Simulation summary

Formula & Symmetry & Method & Result \\
\hline
KBrO3 & R3m & G0W0 with spin-orbit coupling & calculated VBM–CBM gap 6.46 eV \\
trigonal AgPbSeBr & P3m1, no. 156 & HSE06 with spin-orbit coupling & fraction of the CBM spin texture along a single axis (HSE06) 50 %; HSE06 spin splitting at the conduction band minimum 179 meV; HSE06 band gap including spin-orbit coupling 1.23 eV; HSE06 spin-splitting energy ΔE at the VBM 128 meV; CBM Rashba splitting coefficient calculated with HSE06 1.89 eV Å; overall single-axis fraction of the CBM spin texture (HSE06) 50 % \\
rhombohedral CsTl(IO3)2 & R3m, no. 160 & HSE06 & calculated minimum direct band gap 4.08 eV \\
cubic Ba2ZnBr6 & Fm-3m, no. 225 & r2SCAN & net spin moment 0.00 μB per atom \\
tetragonal PbSiO4 & I4_1/amd, no. 141 & HSE06 & calculated VBM–CBM gap 2.10 eV \\
cubic LiAuBi & F-43m, no. 216 & isotropic Eliashberg theory in PBEsol & superconducting transition temperature from isotropic Eliashberg theory 0.2 K \\
half-Heusler zirconium nickel stannide & F-43m, no. 216 & r2SCAN & formation enthalpy -0.75 eV atom⁻¹ \\
rhombohedral RbLi2Au3Bi2 & R-3m, no. 166 & r2SCAN & formation enthalpy -0.35 eV atom⁻¹ \\